Simulation summary

crystal; system; functional; remark; result
hydrogen interstitial close to the amorphous Al2O3/amorphous InGaZnO4 interface; 1.7 Å into the amorphous InGaZnO4 from interface 1, bonded to 1 O at charge +1, bonded to 2 In at charge -1, Fermi level at the VBM of amorphous InGaZnO4, against H2 molecules; HSE06; "one site in one model; its depth differs with its charge; not checked against measurements"; formation energy (charge -1) 3.08 eV
O-site N dopant in a-Ga2O3; at an O site originally bonded to Ga at 1.86 Å, Ga at 1.90 Å, Ga at 1.92 Å, Fermi level at the conduction band minimum, against ½N2 and ½O2; HSE06; "a learned potential made the glass; not checked against measurements, and a related check on crystals missed; a single hole may be bound too weakly; one site in one model"; formation energy (charge 0) 4.92 eV
CH3CH2C(O)CCHC adsorbate on Mo(110); -; rev-vdW-DF2; this method missed its lab check; formation energy (against CH4(g), H2O(g) and H2(g)) 3.85 eV
OBO adsorbate on Rh(211); -; rev-vdW-DF2; this method missed its lab check; formation energy (against H2O(g), BH3(g) and H2(g)) -3.11 eV
cyclo[C(CH2CH3)CH2CH2CH2CH2]* on Si-terminated CoSi2(111); -; r2SCAN+rVV10//rev-vdW-DF2; the same calculation in rev-vdW-DF2 missed its lab check; formation energy (against CH4(g) and H2(g)) 5.07 eV
CHCHCCH2O adsorbate on Ru(10-11); -; r2SCAN+rVV10//rev-vdW-DF2; the same calculation in rev-vdW-DF2 missed its lab check; formation energy (against CH4(g), H2O(g) and H2(g)) 3.10 eV
substitutional fluorine impurity (F_O) in low-density (5.24 g cm⁻³) amorphous InGaZnO4; at an O site originally bonded to Ga at 1.80 Å, Ga at 1.87 Å, Zn at 1.95 Å, Fermi level at the conduction band minimum, against ½F2 and ½O2; HSE06 (relaxed in HSE06); "a learned potential made the glass; not checked against measurements; one site in one model"; formation energy (charge +1) -0.57 eV
Ti(CH3C(CH3)O) adsorbate on Al3Ti(110) with Al termination; -; rev-vdW-DF2; this method missed its lab check; formation energy (against Ti(s), CH4(g), H2O(g) and H2(g)) 1.39 eV